First-principles data

- TaVAl (space group Imma), neutral V-on-Ta antisite, 36-atom cell: PBEsol density of states within about 0.4 eV of the Fermi energy 0.856 states/eV per atom
- (001)-oriented Ba8AuIn2 surface (space group C2/m), film 7.6 angstroms in thickness: HSE12s calculated band-gap energy 0.00 eV
- Sc2NiAl4Si2 (space group I4/mmm): HSE06 (remark: doubtful: it includes the strain energy of another functional's geometry) formation energy per atom -0.62 eV atom⁻¹
- Ca2Ni2GaC (space group Immm), (100) surface, 8.0 Å film: HSE06 calculated band-gap energy 0.00 eV
- BaSr3La4N4Se4 (space group P1): r2SCAN electron effective mass m* 0.53 mₑ
- Ru5Si3 (space group Pbam), Ge-on-Si substitution (8-fold site), substitution level 1/12: MVS density of states within about 0.4 eV of the Fermi energy 0.784 states/eV per atom
- (010)-oriented MgCd2Hg2Te5 surface (space group Imm2), film 9.2 angstroms in thickness: vdW-DF-C09 electron affinity (EA) 3.98 eV
- Fr4TlBr5 (space group I4), (110) surface, 16.0 Å film: LAK E_vac − E_VBM 5.19 eV
- Y3Cu2Ga7 (space group C2/m), Zn-on-Ga substitution (7-fold site), substitution level 1/21: PBEsol energy of substitution 0.26 eV
- SrCu3 (space group C2/m), Ca-on-Sr substitution (20-fold site), substitution level 1/9: r2SCAN lattice parameter a 9.193 Å, unit cell dimension b 5.308 Å, cell length c 8.993 Å, mean distance between the dopant and its 20 nearest neighbours 3.236 Å, lattice volume change on a per-atom basis -1.074 %
- Sc3Ge4 (space group Cmcm): HSE12s density of states within about 0.4 eV of the Fermi energy 0.277 states/eV per atom
- AgCuAl3 (space group P-3m1), Pd-on-Ag substitution, substitution level 1/8: r²SCAN+SOC density of states within about 0.4 eV of the Fermi energy 0.257 states/eV per atom
- (100)-oriented CdZnSe2 surface (space group Pmn2_1), film 6.2 angstroms in thickness: rev-vdW-DF2 electron affinity (EA) 4.24 eV
- LiAg3Ru2O6 (space group C2/m): HSE12s largest on-site spin moment 1.422 μ_B
- Ra2CaPtO6 (space group Fm-3m), N substituting for O, 1 in 24: r²SCAN+SOC density of states within about 0.4 eV of the Fermi energy 0.564 states/eV per atom
- La5SnGe2 (space group Fmmm), neutral missing La atom (14-fold site), 32-atom cell, μi = μi(pure element): HSE06 (remark: doubtful: it includes the strain energy of another functional's geometry) defect formation enthalpy ΔHf 1.20 eV